{"formula": "Ba4Hg", "sg": "I4/m", "case": "in the Ba4Zn lattice", "xc": "r2SCAN", "remark": "without LO-TO splitting", "highest optical phonon frequency at Γ [cm^-1]": 84}
{"formula": "ScO2", "sg": "C2/m", "case": "+3% uniaxial deformation along [100], cell otherwise fixed", "xc": "HSE06", "average nearest-neighbor distance [Å]": 1.882, "minimum first-shell coordination distance d_min of O [Å]": 1.432, "largest O–ligand distance in the first coordination shell [Å]": 2.168}
{"formula": "Li2MgZnBi2", "sg": "P-4m2", "case": "on the lattice of Li2MgZnSb2", "xc": "PBEsol", "remark": "doubtful: the gap is so narrow that the bands may be crossed or inverted", "theoretical Eg [eV]": 0.05}
{"formula": "Re3S5Se", "sg": "P3m1", "xc": "rVV10", "N(E) within ~0.2 eV of EF [states/eV per atom]": 1.089}
{"formula": "SrAg2Se2", "sg": "P-3m1", "xc": "SCAN", "harmonic average of the effective mass of holes over crystal directions [m_e]": 0.284}
{"formula": "MgZn2Se3", "sg": "Cm", "xc": "PBEsol", "E_f [eV atom⁻¹]": -0.84}
{"formula": "Pb3ZnTe4", "sg": "C2/m", "xc": "r2SCAN", "mean atomic volume [Å^3/atom]": 31.9}
{"formula": "Ni2Sn3", "sg": "P63/mmc", "xc": "rMS-RPBEl", "N(E) within ~0.2 eV of EF [states/eV per atom]": 0.337}
{"formula": "stannite Cu2CdSiTe4", "sg": "I-42m", "case": "under biaxial strain of +2% in the (110) plane", "xc": "r2SCAN", "mean atomic volume [Å^3/atom]": 28.7}
{"formula": "YCoIn5", "sg": "P4/mmm", "xc": "AM05", "mean atomic volume [Å^3/atom]": 21.4}
{"formula": "Mg3ZnSe4", "sg": "I-42m", "xc": "PBEsol", "mean atomic volume [Å^3/atom]": 25.2}
{"formula": "K3GeSe3", "sg": "C2/m", "case": "under biaxial strain of -3.6% in the (010) plane", "xc": "r2SCAN", "low-frequency dielectric constant": 7.9}
{"formula": "As4Se5", "sg": "P21/m", "xc": "r2SCAN+D3(BJ)", "harmonic average of the effective mass of holes over crystal directions [m_e]": 0.905, "GH [GPa]": 8.46, "E_Hill [GPa]": 21.28, "Poisson's ratio (Voigt–Reuss–Hill average)": 0.258}
{"formula": "Sc3RuCu2", "sg": "P4/mmm", "xc": "r2SCAN", "N(E) within ~0.2 eV of EF [states/eV per atom]": 0.610, "orientationally averaged unscreened plasma frequency [eV]": 5.341, "intraband plasma energy for polarisation parallel to the basal plane [eV]": 5.092, "intraband plasma energy for polarisation parallel to the c axis [eV]": 5.809, "direction-averaged ρλ [10⁻¹⁶ Ω m²]": 9.895, "ρλ figure of merit for basal-plane transport [10⁻¹⁶ Ω m²]": 10.49}
{"formula": "CdZnTe2", "sg": "P-4m2", "xc": "r2SCAN", "theoretical minimum direct band gap [eV]": 1.365}
{"formula": "Nb4Pt", "sg": "R-3m", "xc": "PET-OMat-S (machine-learned potential)", "bulk modulus [GPa]": 187}
{"formula": "CsN3", "sg": "P4/mmm", "xc": "r2SCAN", "mean atomic volume [Å^3/atom]": 22.8}
{"formula": "TiHfSSe3", "sg": "P3m1", "xc": "LAK", "theoretical minimum direct band gap [eV]": 0.481}
{"formula": "Ti3P4", "sg": "Pnma", "xc": "PET-OMat-S (machine-learned potential)", "remark": "without LO-TO splitting", "highest optical phonon frequency at Γ [cm^-1]": 472}
{"formula": "TiW3", "sg": "Cmcm", "xc": "r2SCAN", "mean atomic volume [Å^3/atom]": 15.8}
{"formula": "NaHgSbS4", "sg": "I-4", "case": "in the NaHgPS4 lattice", "xc": "PBEsol", "theoretical Eg [eV]": 1.48}
{"formula": "CaCo2SiPb", "sg": "I4mm", "xc": "r2SCAN", "N(E) within ~0.2 eV of EF [states/eV per atom]": 0.363}
{"formula": "Ta3WCo2", "sg": "Fmm2", "case": "(001) biaxial strain, ε∥ = +1.5%, ε⊥ = 0", "xc": "r2SCAN+rVV10", "N(E) within ~0.2 eV of EF [states/eV per atom]": 0.821, "E_strained − E_unstrained [meV/atom]": 11.33, "⟨σ∥⟩ (tension positive) [GPa]": 7.922}
{"formula": "Y6BiO12", "sg": "R-3", "case": "ε_[0001] = -2.4%, uniaxial", "xc": "MACE-MPA-0 (machine-learned potential)", "mean atomic volume [Å^3/atom]": 14.2}
{"formula": "Ba3Al3Ge2SbO14", "sg": "P321", "xc": "r2SCAN", "low-frequency dielectric constant": 9.3}
{"formula": "Mg2Cl3Br", "sg": "Pmm2", "xc": "PET-OMat-S+D3(BJ) (machine-learned potential)", "E_f [eV atom⁻¹]": -1.94}
{"formula": "MgMoN2", "sg": "P63/mmc", "case": "under biaxial strain of +4.5% in the (10-10) plane", "xc": "HSE06", "theoretical minimum direct band gap [eV]": 2.262, "E_strained − E_unstrained [meV/atom]": 66.34, "⟨σ∥⟩ (tension positive) [GPa]": 22.84}
{"formula": "Ta3Mo2", "sg": "I4/mmm", "xc": "PBEsol", "mean atomic volume [Å^3/atom]": 16.6}
{"formula": "Ta2V3C2N3", "sg": "P-6m2", "xc": "r2SCAN", "phonon contribution to the basal-plane electrical resistivity at 300 K [μΩ cm]": 40.11, "phonon resistivity ρph parallel to c at T = 300 K [μΩ cm]": 414.1, "electron-phonon coupling strength λ": 0.654, "electronic mean free path ℓ at 300 K [nm]": 2.783}
{"formula": "Zn2Cd2SSe2Te", "sg": "Amm2", "xc": "LDA", "mean atomic volume [Å^3/atom]": 25.1}
{"formula": "Cd7Se4Te3", "sg": "R3m", "xc": "MACE-MPA-0 (machine-learned potential)", "remark": "without LO-TO splitting", "highest optical phonon frequency at Γ [cm^-1]": 139}
{"formula": "Mg3CdSe4", "sg": "P-43m", "xc": "PET-OMAD-S (machine-learned potential)", "mean atomic volume [Å^3/atom]": 26.7}